Compound, Symmetry, System, Theory, Remark, εs, experiment
CsK4CuO2Se, P4/mmm, -, r2SCAN+D3(BJ)-ATM, -, 8, -
F₂La₃LuN₂Se₂, Cm, -, PBEsol, -, 17, -
ordered SrGe₀.₅Si₀.₅N₂, I4̄, -, PBEsol, -, 15, -
BeCdO2, I-42d, at 6 GPa, PBEsol, -, 11, -
CdMg₄O₆Zn, C2/m, -, PBEsol, -, 16, -
ordered Mg₂Ta₀.₅Nb₀.₅N₃, C2, -, r2SCAN, -, 26, -
CsKO₃Sn₂, C2, -, PBEsol, -, 10, -
Ca₂O₄Pt, Pbam, -, PBEsol, -, 12, -
magnesium thioindate, I4̄2m, -, r2SCAN, -, 8, -
BeSe₄Zn₃, Pm, +1.6% biaxial strain in the (010) plane, r2SCAN, -, 9, -
KHI2, P63/mmc, -, r2SCAN+D3(BJ), -, 9, -
H₆K₂Ti, P6̄2m, on the lattice of K2HfH6, PBEsol, -, 10, -
CdF₄Rb₂, I4/mmm, -, PBEsol, -, 17, -
Ca₂LaNbO₆, R3, at 8 GPa, r2SCAN, -, 18, "Ca2LaNbO6 (P21/c) at ambient pressure: static permittivity 23 (ceramic, at microwave frequency)"
LiO₆ScSn₂, R3, -, PBEsol, -, 15, -
AlAs₂Ga₂P, I4̄m2, +3% uniaxial strain along [100], PBEsol, doubtful, 14, -
MgS, P3m1, -, PBEsol, -, 7, "MgS (rock salt, Fm-3m): static permittivity 11"
Rb2CdF2Br2, I4/mmm, -, r2SCAN, -, 6, -
Ga2Al3P3As2, Imm2, -, PBEsol, -, 12, -
magnesium diazide, Fddd, -, r2SCAN, -, 4, -
magnesium hafnate, R3̄, on the lattice of CdHfO3, PBEsol, -, 25, -
Ca₂Cl₃N₃Sr₃Zn, Cm, -, PBEsol, -, 13, -
ordered Al₀.₅Ga₀.₅F₃, R3̄, -, PBEsol, -, 6, -
RbHS, Cmcm, at 3 GPa, r2SCAN, -, 6, -